{"compound": "Al1 In1 N4 Sc2", "space_group": "P2/m", "system": "Sr incorporated on the Sc sublattice (Sr_Sc) (site 1 of 2), under -0.5% of biaxial strain in the (001) plane (on the ordered crystal's own axes), 1 in 8", "method": "DFT-PBE", "remark": "doubtful: it includes the strain energy of another functional's geometry", "substitution energy E_sub [eV]": 6.2}
{"compound": "NiCo2S4", "space_group": "I41/amd", "system": "Si substituting for Co, 1 in 8", "method": "DFT (LDA)", "remark": "doubtful: it includes the strain energy of another functional's geometry", "substitution energy E_sub [eV]": -0.2}
{"compound": "As9 Ba7 Ga4", "space_group": "Pmmn", "system": "Ge incorporated on the As sublattice (Ge_As) (site 5 of 5), 1 in 18", "method": "DFT-r2SCAN", "remark": "doubtful: it includes the strain energy of another functional's geometry", "substitution energy E_sub [eV]": 1.8}
{"compound": "Al1 B1 Sb2", "space_group": "R3m", "system": "Ge incorporated on the B sublattice (Ge_B), 1 in 7", "method": "revTPSS", "remark": "doubtful: it includes the strain energy of another functional's geometry", "substitution energy E_sub [eV]": -1.0}
{"compound": "C2 Hf1 Nb1", "space_group": "R-3m", "system": "Ti incorporated on the Nb sublattice (Ti_Nb), 1 in 7", "method": "PET-OMAD-S (machine-learned potential)", "substitution energy E_sub [eV]": -0.5}
{"compound": "Al1 Ti1", "space_group": "C2/m", "system": "vanadium incorporated on the Ti sublattice, 1 in 18", "method": "r²SCAN+rVV10", "remark": "doubtful: it includes the strain energy of another functional's geometry", "substitution energy E_sub [eV]": 0.6}
{"compound": "La1 Li1 Sb2", "space_group": "P4/nmm", "system": "Ca incorporated on the La sublattice (Ca_La), 1 in 8", "method": "DFT-PBEsol", "substitution energy E_sub [eV]": 1.2}
{"compound": "Al2 C2 Ti3 V1", "space_group": "P3m1", "system": "Ta incorporated on the Ti sublattice (Ta_Ti) (site 3 of 3), 1 in 12", "method": "DFT-r2SCAN", "substitution energy E_sub [eV]": 0.3}
{"compound": "Al2PAs", "space_group": "R3m", "system": "Mg substituting for Al (next to 3 As and 1 P), 1 in 14", "method": "DFT (LDA)", "remark": "doubtful: it includes the strain energy of another functional's geometry", "substitution energy E_sub [eV]": 1.2}
{"compound": "Ag1 O1 Rb1", "space_group": "I4/mmm", "system": "Co incorporated on the Ag sublattice (Co_Ag), 1 in 12", "method": "DFT (LDA)", "remark": "doubtful: it includes the strain energy of another functional's geometry", "substitution energy E_sub [eV]": -0.1}
{"compound": "Al1 As4 Ga3", "space_group": "P-4m2", "system": "Si incorporated on the Ga sublattice (Si_Ga) (site 2 of 2), under +1% of biaxial strain in the (001) plane, 1 in 12", "method": "DFT-PBEsol", "substitution energy E_sub [eV]": 1.2}
{"compound": "Mg1 O6 Sn2 Zn1", "space_group": "R3", "system": "Ga incorporated on the Zn sublattice (Ga_Zn), 1 in 4", "method": "PBEsol+D3(BJ)", "substitution energy E_sub [eV]": 0.1}
{"compound": "Cd3 Ge1 S4", "space_group": "R3m", "system": "Ga incorporated on the Ge sublattice (Ga_Ge), 1 in 4", "method": "DFT-PBEsol", "substitution energy E_sub [eV]": -0.3}
{"compound": "B2 YZn", "system": "Cu incorporated on the Zn sublattice (Cu_Zn), 1 in 16", "method": "DFT-PBEsol", "substitution energy E_sub [eV]": 0.3}
{"compound": "NaMgAs", "space_group": "P4/nmm", "system": "S substituting for As, 1 in 8", "method": "DFT-PBE", "substitution energy E_sub [eV]": -0.2}
{"compound": "6H-perovskite LiBa₃Ru₂O₉", "system": "Pt incorporated on the Ru sublattice (Pt_Ru), 1 in 4", "method": "DFT-r2SCAN", "remark": "not the ground state; doubtful: it includes the strain energy of another functional's geometry", "substitution energy E_sub [eV]": 2.6}
{"compound": "N1 W1", "space_group": "P6₃/mmc", "system": "Sb incorporated on the W sublattice (Sb_W) (site 2 of 2), 1 in 16", "method": "r²SCAN+SOC", "remark": "doubtful: it includes the strain energy of another functional's geometry", "substitution energy E_sub [eV]": 3.8}
{"compound": "LaAuAl3", "space_group": "I4mm", "system": "Pt substituting for Au, 1 in 5", "method": "revPBE", "remark": "doubtful: it includes the strain energy of another functional's geometry", "substitution energy E_sub [eV]": -1.0}
{"compound": "Nb1 O5 Ta1", "space_group": "Pm", "system": "W incorporated on the Ta sublattice (W_Ta), under +2.4% of biaxial strain in the (001) plane (on the ordered crystal's own axes), 1 in 4", "method": "DFT-r2SCAN", "remark": "doubtful", "substitution energy E_sub [eV]": 3.3}
{"compound": "C2 Ta1 V1", "space_group": "P4/mmm", "system": "N incorporated on the C sublattice (N_C) (next to 4 Ta and 2 V), 1 in 16", "method": "DFT-PBEsol", "remark": "doubtful", "substitution energy E_sub [eV]": -1.4}
{"compound": "Ir3 Pt1", "space_group": "Cmmm", "system": "Ag incorporated on the Pt sublattice (Ag_Pt), 1 in 8", "method": "DFT-PBE", "substitution energy E_sub [eV]": 1.1}
{"compound": "Ga1 Li2 P1 Te1", "space_group": "P4/mmm", "system": "Ge incorporated on the P sublattice (Ge_P), 1 in 5", "method": "PW91", "remark": "doubtful: it includes the strain energy of another functional's geometry", "substitution energy E_sub [eV]": 1.1}
{"compound": "Mo3 Ta3 W1", "space_group": "R3m", "system": "Nb incorporated on the Ta sublattice (Nb_Ta) (site 3 of 3), under -2.25% of biaxial strain in the (0001) plane, 1 in 12", "method": "rev-vdW-DF2", "remark": "doubtful: it includes the strain energy of another functional's geometry", "substitution energy E_sub [eV]": 0.2}
{"compound": "Ni1 Si2 Ti1", "space_group": "Pmm2", "system": "In incorporated on the Si sublattice (In_Si) (site 1 of 2), 1 in 16", "method": "DFT-r2SCAN", "substitution energy E_sub [eV]": 1.0}
{"compound": "antiperovskite Sr₃SnO", "space_group": "Pm-3m", "system": "Sb incorporated on the Sn sublattice (Sb_Sn), 1 in 7", "method": "DFT (LDA)", "remark": "doubtful: it includes the strain energy of another functional's geometry", "substitution energy E_sub [eV]": -0.4}
{"compound": "F2 Nb1 S1", "space_group": "P4/mmm", "system": "Ta incorporated on the Nb sublattice (Ta_Nb), 1 in 8", "method": "RPBE", "remark": "doubtful: it includes the strain energy of another functional's geometry", "substitution energy E_sub [eV]": 0.1}
{"compound": "Se1 Te3 W2", "space_group": "Pm", "system": "Bi incorporated on the Te sublattice (Bi_Te) (site 1 of 6), 1 in 12", "method": "rev-vdW-DF2", "remark": "doubtful: it includes the strain energy of another functional's geometry", "substitution energy E_sub [eV]": 1.1}
{"compound": "Al2 Ga1 In1 O6", "space_group": "R3", "system": "Sn incorporated on the Al sublattice (Sn_Al) (site 2 of 2), 1 in 8", "method": "DFT-PBE", "substitution energy E_sub [eV]": 5.6}
{"compound": "Ga2SeS", "space_group": "P-6m2", "system": "Si substituting for Ga (next to 1 Ga and 3 S), 1 in 16", "method": "MACE-MPA-0+D3(BJ) (machine-learned potential)", "substitution energy E_sub [eV]": 0.8}
{"compound": "Hf1 N5 Ti4", "space_group": "R-3m", "system": "Zr incorporated on the Hf sublattice (Zr_Hf), 1 in 4", "method": "PET-OMAD-S (machine-learned potential)", "substitution energy E_sub [eV]": 0.0}
{"compound": "Ga2S2Te", "space_group": "I41md", "system": "Pb substituting for Ga, 1 in 12", "method": "DFT-PBE", "substitution energy E_sub [eV]": 1.5}
{"compound": "Cs1 Fe1 S2", "space_group": "Imm2", "system": "P incorporated on the S sublattice (P_S) (6-fold site), 1 in 16", "method": "r²SCAN+rVV10", "remark": "doubtful: it includes the strain energy of another functional's geometry", "substitution energy E_sub [eV]": 2.4}